Within DFT-r2SCAN, Ni2Ti2GeSi [P21/m, #11] ((010) in-plane biaxial strain of +1%, no out-of-plane cell relaxation) is found to have an energy relative to the unstrained cell of 3.150 meV/atom and a mean in-plane stress, positive in tension of 3.861 GPa. In3AlNSb3 [Pmm2] (+1% biaxial strain in the (001) plane) was studied in DFT-PBE, where its lattice constant a equals 4.347 Å, its lattice constant b equals 4.400 Å, its lattice constant c equals 12.12 Å, its density equals 5.375 g/cm³, its mean distance to the nearest neighbour equals 2.595 Å and its shortest distance from In to its first shell of neighbours equals 2.372 Å. InGaS2 [P4/mmm] was studied in DFT-PBEsol, where its formation energy equals -0.43 eV per atom. Within DFT-PBEsol, BiRuSc2O6 [R3, #146] ((0001)-plane biaxial strain: +1.5%) (remark: doubtful: the smearing may have much effect on the result) is found to have a net magnetic moment of 0.10 μB per atom. Ti3HfO8 [Cmmm, #65] ((001)-plane biaxial strain: +1%) was studied in DFT-PBEsol, where its lowest optical phonon at the zone centre (negative if imaginary) equals -92.45 cm⁻¹, its mean electronic relative permittivity equals 6.986 and its long-wavelength refractive index (mean over directions) equals 2.643. NbZrSi2 [Pmmm, #47] (pressurized to 5 GPa) was studied in DFT-PBEsol, where its lowest optical phonon at the zone centre (negative if imaginary) equals 55.50 cm⁻¹. Within DFT-r2SCAN, Zn3Co2O5 [P-1, #2] is found to have a net magnetic moment of 0.00 μB per atom. Co4CrTi [F-43m, #216] was studied in DFT-PBE, where its net magnetic moment equals 1.16 μB per atom. PbSiBi2 [P3m1, #156] was studied in LAK, where its mean Fermi velocity equals 7.339 10⁵ m/s. Within DFT (LDA), a free-standing 2D crystal of GeSb2S4 (remark: doubtful) is found to have an ionization potential of 5.31 eV. Within MACE-MPA-0 (machine-learned potential), Mo3ZrN4 [P2/m, #10] is found to have a volume of 10.7 Å³ per atom. Ag2Sc [I4/mmm, #139] (+1% [110] uniaxial strain) was studied in PET-OMat-S (machine-learned potential), where its volume equals 19.1 Å³ per atom.